First-principles data

tetragonal ordered AgCl0.5I0.5 (P4mm, tetragonal) / GFN1-xTB (tight binding) (remark: doubtful: it relaxed to a cell whose proportions differ from the given one's by over 8%) / lowest zone-center optical phonon frequency (negative if imaginary): -27.71 1/cm